DFT results

GGA-PBE predicts that Mg2Zn3O5(100) (space group C2/m) (thickness t = 3.4 Å) has a mean distance to the closest neighbouring atom of 1.998 angstrom, a distance between the top and bottom atomic planes of the slab of 2.963 angstrom and a smallest interatomic separation of 1.950 angstrom.
DFT-LDA predicts that ZnCd5W2N8 (space group P1) has a hole eff. mass (directional harmonic avg.) of 1.286 m_0.